Computed values

compound & space group & system & method & result \\
\hline
HfGeSi$_{4}$N$_{8}$ & Pm & - & DFT (PBEsol) & atomic volume 11.7 A^3/atom \\
HfWTi$_{2}$O$_{8}$ & C222 & - & DFT (PBEsol) & atomic volume 12.4 A^3/atom \\
Sb2SSeTe & R3m, rhombohedral & +0.75% (0001) biaxial strain & PBE0@PBE & calculated smallest direct gap 1.040 eV \\
hafnium niobium oxide (HfNbO4) & Pmn21, orthorhombic & at 2 GPa & DFT (PBE) & lattice parameter a 3.103 Å; cell parameter along the b axis 9.725 Å; lattice constant c 4.884 Å; mass per unit volume 7.557 g/cm3; mean nearest-neighbor separation 2.041 Å; average Nb-site bond length (6 nearest neighbors) 2.071 Å \\
NbMg & Pm-3m & - & DFT (PBE) & mean density of states in a window of roughly ±0.2 eV centred on E$_{F}$ 1.150 states/eV per atom; Fermi velocity averaged over the Fermi surface 3.330 10⁵ m/s \\
CdZn$_{5}$S$_{5}$Se & P3m1 & - & HSE06@PBE & calculated smallest direct gap 2.184 eV \\
RuCoNiSi$_{6}$ & P3m1 & biaxially strained by +3% in the (0001) plane & DFT (PBEsol) & strain component in the direction normal to (0001) -2.343 % \\
PtZnSi$_{2}$ & P-3m1 & - & DFT-LDA & atomic volume 16.2 A^3/atom \\